Simulation summary

A Si atom (in Cl5Si2; bonded to 2 Cl and Si, and to O of the surface) of the adsorbed product of the step O-H* + Si2Cl6 → O-Si(SiCl3)Cl2* + HCl (SiCl3 = trichlorosilyl) on (111) surface of TiN with a full oxygen overlayer where the next nitrogen layer would lie and hydrogen on every third oxygen atom (surface coverage 1.08 nm⁻²) was studied in r2SCAN+rVV10 (remark: an idealized termination; the product may have lower forms), where its length of the Si–Cl bond equals 2.04 Å, its length of the Si–Si bond equals 2.36 Å, its r(Si_ads–O_surf) equals 1.64 Å and its height h above the top non-H atom of the adsorbate-free slab equals 1.8 Å.